Calculated properties

gas-phase reaction Al(CH3)3 → Al(CH2)(CH3) + CH4 by rev-vdW-DF2//PBE0-D3(BJ) (remark: the same calculation in ωB97M-V missed its lab check on main-group barriers) -> ΔH‡ at 298 K for one step 285.5 kJ mol⁻¹
hydrogen abstraction from H2O* by acac*, yielding OH* and Hacac*, on Rh(111), Hacac: acetylacetone (enol), acac: acetylacetonate by harmonic transition-state theory on r2SCAN+rVV10//rev-vdW-DF2 (remark: the same calculation in rev-vdW-DF2 missed its lab check on barriers; the saddle is mainly another motion than the bond's breaking; the slab's lower magnetic state isn't used) -> log10 of the forward rate constant in site⁻¹ s⁻¹ at 200 °C and unit coverages 8.5, log10 of the forward rate constant in site⁻¹ s⁻¹ at 300 °C and unit coverages 8.9, log10 of the forward rate constant in site⁻¹ s⁻¹ at 400 °C and unit coverages 9.1, log10 of the reverse rate coefficient in s⁻¹ per surface site at 300 °C, for unit coverages of the reacting species 10.6
gas-phase transition state leading from RhCl(CO) and NH3 to the oxidative-addition product RhH(NH2)Cl(CO), on the singlet potential energy surface by ωB97X-D3(BJ) -> unsigned imaginary frequency ν_i 973 cm^-1, sum of Hirshfeld charges on the atoms of the first reactant 0.05 e
gaseous SeCl(OiPr), name: chloro(isopropoxo)selenium by ωB97M-V//ωB97X-D3(BJ) -> weight of Se-centered 4p orbitals in the vertical-ionization hole orbital 75 %, weight of Cl-centered 3p orbitals in the vertical-ionization hole orbital 15 %, weight of O-centered 2p orbitals in the vertical-ionization hole orbital 6 %, r.m.s. radius of the orbital that loses an electron on vertical ionisation 1.6 Å
coincidence interface of Ru(0001) with Ti-terminated TiN(111), surface cell ratio 16:13, misorientation 13.9°, ε1 = 0.3% and ε2 = 0.3% in TiN by r2SCAN+rVV10 (remark: not checked against measurements; an idealized interface) -> W_cl inside Ru (interfacial Ru layer stays attached) 5.74 J m⁻²
BN (F-43m), Ge on B's site, charge +1, no free-carrier scattering, 1e20 defects/cm³ by HSE06 (partly with r2SCAN force constants) + T-matrix and Boltzmann transport (remark: the same calculation in r2SCAN missed its lab check on dopants that give free carriers; the defect's scattering is probably a little low; from a small supercell, whose images affect the defect strongly) -> lattice thermal conductivity κ_L at 300 K including only the force-constant perturbation of the defect 658 W/mK
HfO + Br⁺ + 2e⁻ channel in the electron ionization of gas-phase HfOBr by r2SCAN-D4//ωB97X-D3(BJ) (remark: not checked against measurements) -> thermochemical threshold at 0 K 15.94 eV
Ru_Co defect 3.0 Å beneath the Co/Si-terminated (100) surface of CoSi by rev-vdW-DF2 (remark: this method missed its lab check on pure metals) -> impurity segregation energy, E(this site) − E(same site type 4.3 Å deep) -0.10 eV
bare W(110) versus β-Si3N4(0001) with 6.0 OH and 6.0 NH per nm², initial uptake of tetrakis(dimethylamido)hafnium after the inhibitor acetylacetone (enol) (100 Pa; a full layer wherever it stays), precursor at 10 Pa by transition-state theory on rev-vdW-DF2//r2SCAN+rVV10 (no better than guessing on published processes) (remark: this method missed its lab check on sticking probabilities; first steps on ideal surfaces, not a film's selectivity; the slab has a lower form; this approach missed its lab check on selectivity; uptake on W(110) may be too high) -> decimal log of the ratio of uptake rates on W(110) and on OH-terminated Si3N4 at 150 °C -23.7, decimal log of the ratio of uptake rates on W(110) and on OH-terminated Si3N4 at 250 °C -21.2, decimal log of the ratio of uptake rates on W(110) and on OH-terminated Si3N4 at 350 °C -19.2
gas-phase dissociation SnHEt⁺ → SnH + C2H5⁺ by ωB97M-V//ωB97X-D3(BJ) (remark: not checked against measurements) -> energy change on dissociation at 0 K 2.25 eV
an adlayer of NO on Al-terminated γ-TiAl(110), 1.37 nm² cell by RPBE//rev-vdW-DF2 (remark: not checked against measurements; at best metastable in rev-vdW-DF2; the program warned about an electronic state) -> mean energy of adsorption per adsorbed species at 11.7 nm⁻² (more negative = stronger binding, zero = unbound) -1.81 eV
bare RuAl(110), Mo atom (in Cl2MoO2; bonded to 2 O and 2 Cl, and to 2 Ru of the surface) of reacted MoO2Cl2 (split into Cl2MoO (on Al and Ru) and O (on Al and Ru)), coverage 1.00 per nm² by PBEsol ΔSCF on r2SCAN+rVV10 geometries (remark: not checked against measurements; other products may be lower; less sure for a transition metal in a compound) -> ΔBE(Mo 3d5/2) vs. Mo bonded to 2 O and 2 Cl in MoO2Cl2(g) after adding Φ of the adsorbate-free surface -5.15 eV